Computed values

Task: estimate the r2SCAN meta-GGA result for Na₂MgH₄ [I4₁/acd].
Answer: splitting of the top two valence bands 0.19 eV

Q: What does r2SCAN+rVV10 give for RbAg₃Br₄ [I4̄2m]?
A: The splitting of the top two valence bands is 0.68 eV.

Q: What does r2SCAN+rVV10 give for Tl2Ag2HfSe4 [C2/m]?
A: The splitting of the top two valence bands is 0.15 eV.

Q: What does r2SCAN meta-GGA give for Sn₃(PO₄)F₃ [R3]?
A: The splitting of the top two valence bands is 0.00 eV.

Q: What does r2SCAN+rVV10 give for Rb₂TeI₂Br₄ [I4/m]?
A: The splitting of the top two valence bands is 0.71 eV.

Task: estimate the r2SCAN+rVV10 result for ZnPo [F-43m].
Answer: splitting of the top two valence bands 0.00 eV

Task: estimate the r2SCAN meta-GGA result for BaLa2(TeO6)(O2) [P-1].
Answer: splitting of the top two valence bands 0.53 eV

Task: estimate the r2SCAN meta-GGA result for KRaLaWO6 [F-43m].
Answer: splitting of the top two valence bands 0.00 eV

Task: estimate the r2SCAN meta-GGA result for NaGaS₃ [P2₁].
Answer: splitting of the top two valence bands 0.04 eV

Q: What does r2SCAN meta-GGA give for K₄AgF₅ [I4/m]?
A: The splitting of the top two valence bands is 0.00 eV.

Task: estimate the r2SCAN+rVV10 result for CsRbK2OCl2 [I4mm].
Answer: splitting of the top two valence bands 0.00 eV

Task: estimate the r2SCAN+rVV10 result for Na2Ca3Br8 [C2/m].
Answer: splitting of the top two valence bands 0.01 eV

Q: What does r2SCAN+rVV10 give for NbSeO₅ [P1]?
A: The splitting of the top two valence bands is 0.20 eV.

Task: estimate the r2SCAN meta-GGA result for Li₂CdSiS₄ [I4̄].
Answer: splitting of the top two valence bands 0.01 eV

Task: estimate the r2SCAN+rVV10 result for Ba₃SnS₄ [Pm3̄m].
Answer: splitting of the top two valence bands 1.49 eV

Task: estimate the r2SCAN meta-GGA result for Ba3Zn6Si4TeO20 [C2/m].
Answer: splitting of the top two valence bands 0.21 eV

Task: estimate the r2SCAN+rVV10 result for Rb₂ZrAs₂S₆ [P3̄].
Answer: splitting of the top two valence bands 0.14 eV

Task: estimate the r2SCAN meta-GGA result for Sr₃HfTi₂O₉ [P3̄m1].
Answer: splitting of the top two valence bands 0.00 eV

Task: estimate the r2SCAN+rVV10 result for Rb3Pm2HoTe6 [C2/m].
Answer: splitting of the top two valence bands 0.00 eV

Task: estimate the r2SCAN meta-GGA result for SrZn₂N₂ [P3̄m1].
Answer: splitting of the top two valence bands 0.00 eV

Task: estimate the r2SCAN+rVV10 result for C20H18Br4Cl2I2N2O2 [P-1].
Answer: splitting of the top two valence bands 0.01 eV

Q: What does r2SCAN+rVV10 give for C₂₂H₂₈K₂O₁₄ [P1̄]?
A: The splitting of the top two valence bands is 0.14 eV.

Q: What does r2SCAN+rVV10 give for C10H15NO2S [P21]?
A: The splitting of the top two valence bands is 0.34 eV.

Q: What does r2SCAN+rVV10 give for C13H14O3 [P-1]?
A: The splitting of the top two valence bands is 0.00 eV.

Task: estimate the r2SCAN+rVV10 result for RaTlBi [P3m1].
Answer: splitting of the top two valence bands 0.76 eV

Q: What does r2SCAN meta-GGA give for Na₂HoIO₆ [P2₁/c]?
A: The splitting of the top two valence bands is 0.00 eV.

Task: estimate the r2SCAN meta-GGA result for SrGa₂O₄ [I4̄2d].
Answer: splitting of the top two valence bands 0.00 eV

Q: What does r2SCAN+rVV10 give for Sn₃TeS₈ [R3̄m]?
A: The splitting of the top two valence bands is 0.81 eV.

Q: What does r2SCAN+rVV10 give for RbDy₂Ag₃Te₅ [Cmcm]?
A: The splitting of the top two valence bands is 0.11 eV.

Q: What does r2SCAN meta-GGA give for Na9LaSi4S12 [C2]?
A: The splitting of the top two valence bands is 0.17 eV.

Task: estimate the r2SCAN+rVV10 result for Rb₂CeAg₂S₄ [C2/m].
Answer: splitting of the top two valence bands 0.35 eV

Q: What does r2SCAN meta-GGA give for Cu2ZnSnSe2S2 [Fmm2]?
A: The splitting of the top two valence bands is 0.00 eV.